Computed values

[DFT-HSE06] HfO2 (P42/nmc): min. optical phonon freq. at Γ (imag. as negative) = 78.35 cm-1
[DFT-r2SCAN] monoclinic Cs₄Pt₂S₂TeSe (#8), under 2 GPa pressure: mean atomic volume = 31 Å³/atom